Q: What does r2SCAN with semicore states give for an O atom (bonded to 1 In, 1 Ga and 1 Zn at 1.79 to 2.16 Å) in amorphous-phase InGaZnO4 (defect-free, quenched sample 5) (remark: such values missed their lab check; a learned potential made the glass)?
A: The oxygen-17 quadrupolar coupling C_Q is 4.94 MHz.

Q: What does r2SCAN + T-matrix and Boltzmann transport give for interstitial Si in C (Fd-3m) (charge -1, 1 unpaired electron, no free-carrier scattering, 1e20 defects/cm³, 300 K, relaxation-time approximation) (remark: this method missed its lab check on dopants that give free carriers; leaves out scattering by the defect's spin or reorientation)?
A: The vibrational frequency below which modes carry 50% of the phonon heat flux is 5.0 THz and the MFP below which phonons contribute 50% of the lattice thermal conductivity is 1700 nm.

Q: What does r2SCAN+rVV10 give for tetrakis(dimethylamido)hafnium adsorbed on a full inhibitor layer of 1,2,4-triazole (bound by triazole → C2H3N3*; 2.7 per nm²), less one molecule per cell, on clean W(110) surface (1.48 nm² cell) (remark: not checked against measurements)?
A: The non-dissociative adsorption energy (negative if bound) is -2.05 eV.

Task: estimate the HSE06 on r2SCAN geometries result for an O atom (bonded to 2 In and 2 Zn; 3.13 Å from the defect) at an O vacancy holding two H (charge 0; as two H on metals; the missing O was bonded to 2 In and 2 Zn; nearest metals Zn at 2.0 Å, In at 2.1 Å, In at 2.2 Å, Zn at 2.5 Å and Zn at 3.4 Å) in amorphous mixed oxide of indium, gallium and zinc in the atomic proportions 2:1:1 (remark: such values missed their lab check; a learned potential made the glass; the sign means little, as η is near 1).
Answer: oxygen-17 quadrupolar coupling C_Q -2.18 MHz

Task: estimate the DFT (PBEsol) result for Co_4 cluster on the bare (0001) surface of θ-TaN with Ta as the outermost layer (lowest heaped or upright form).
Answer: minimum Co-Co interatomic distance in the cluster 2.25 Å, distance to the nearest surface Ta atom 2.44 Å, overall charge state of the cluster from Bader charge analysis -1.38 e, net Hirshfeld spin moment of the cluster 4.9 μB and adhesion energy from a single-point free-cluster reference at the supported geometry (positive if bound) 11.74 eV

Task: estimate the DFT (r2SCAN) result for an In atom (with a share of the trapped electrons; neighbours O at 2.08, 2.15 and 2.16 Å; nearest metal Zn at 2.74 Å; 1.78 Å from the defect) at an O vacancy holding one H (charge -1; as H on metal; the missing O was bonded to 1 In and 2 Ga; nearest metals Zn at 1.7 Å, In at 1.8 Å, In at 2.3 Å, In at 2.4 Å and Ga at 3.5 Å) in amorphous mixed oxide of indium, gallium and zinc in the atomic proportions 4:1:1 (remark: a learned potential made the glass; metals trap two of the electrons, and in HSE06 such forms are almost never as stable as charge +1).
Answer: gain ΔNs in sphere-integrated s-state occupation, referenced to the same atom in the defect-free system 0.12

Q: What does RPBE give for an isolated Ru adatom on Mo(110) with 25% Si in the top layer (remark: not checked against measurements; the added element's arrangement is assumed)?
A: The adatom migration barrier for hopping in the most favorable direction is 0.874 eV and the adatom–surface atom exchange barrier, Eex is 0.785 eV.

Task: estimate the DFT (r2SCAN) result for platinum in place of an tungsten atom in amorphous W2N (mean over sites) (remark: not checked against measurements; a learned potential made the glass; some hops differ from the host atom's; sites were chosen for an easy hop of the host's atom).
Answer: defect-pair binding energy with a neighbouring V_W (positive: attractive, negative: repulsive) 0.06 eV